DFT results

| crystal | space group | theory | remark | alloy formation enthalpy from the P6/mmm parent compounds Nb₄Au₃ and V₄Au₃ [meV per atom] |
|---|---|---|---|---|
| Au₃V₂Nb₂ | P3m1 | DFT (PBEsol) | not the ground state; doubtful: the cell and its end members may not have kept one structure | 16.34 |